DFT results

Calculations on neutral carbon on the silicon site (site 2 of 3) in C5Si3Sn2 (R3m) (30-atom cell) with HSE06@PBE yield a calculated HOMO-LUMO energy gap ΔE_HL of 1.518 eV.
Calculations on a two-dimensional (2D) nanosheet of HfS4Sn (C2/m) (2 layers) with PBE+D3(BJ) yield an ionisation energy of 6.51 eV.
With LDA, we obtain for the (110) surface of zinc-blende CdTe (F-43m) (9.4 Å film) a surface formation energy of 0.33 J m⁻².
With PBEsol, we obtain for neutral interstitial germanium in hexagonal-diamond Ge (P63/mmc) (48-atom cell) a greatest distance moved by any host atom of 0.090 angstrom.
With PET-MAD-S 1.6 (machine-learned potential), we obtain for HfN8Pb2Si3 (C2) an isotropic shear modulus μ (Hill approximation) of 72.12 GPa, an isotropic Young's modulus in the Voigt–Reuss–Hill (VRH) scheme of 186.3 GPa, an ω_max(Γ) of the simulation cell of 933.4 cm^-1, a Hill-averaged Poisson ratio of 0.292, a polycrystalline longitudinal elastic wave velocity v_l of 5.755 km s⁻¹ and a speed of sound (shear waves, polycrystal) of 3.121 km s⁻¹.
With PBEsol, we obtain for Si substituting for Al in InAlBi2 (P-4m2) (1 in 8) a unit-cell parameter a of 4.617 angstrom, a cell parameter along the c axis of 6.559 angstrom, an average distance from the impurity site to the 4 nearest atoms of 2.731 angstrom and a relative change in mean atomic volume of 0.178 %.
Calculations on a (100)-oriented surface of AuIn2 (P4/nmm) (7.1 Å film) with r²SCAN+rVV10 (remark: doubtful: it includes the strain energy of another functional's geometry) yield a surface formation energy of 0.56 J m⁻².
Calculations on a neutral tungsten vacancy in MoO6W (P4mm) (32-atom cell) with r2SCAN yield a largest atomic spin magnetic moment of 1.681 μ_B.